Simulation summary

At the sX-LDA level, ordered Ga0.5In0.5P0.625As0.375 in Pmm2 shows a computed smallest direct gap of 0.874 eV.